Calculated properties

| formula | symmetry | case | functional | remark | result |
|---|---|---|---|---|---|
| LiGaSi2O6 | C2/c | Li vacancy | r2SCAN with HSE06 band edges | further charges may be stable; The perfect crystal gains by a distortion that a defect or a carrier set off in another calculation, so it is probably unstable at 0 K, and these numbers are for the undistorted form | zero phonon line (electron capture at charge 0) 4.78 eV; relaxation energy (electron capture at charge 0) 1.49 eV; mean phonon energy (electron capture at charge 0) 79 meV; lower bound on the Huang Rhys factor (electron capture at charge 0) 19.0; classical barrier to nonradiative capture (electron capture at charge 0) 1.82 eV; emission peak if radiative (electron capture at charge 0) 3.29 eV |
| Al2GeO5 | Pnnm | (110) surface, ending in 2 O over half a plane of Al2Ge2O2 and O, from the bulk band edges | HSE06 hybrid DFT | - | ionization energy 10.41 eV |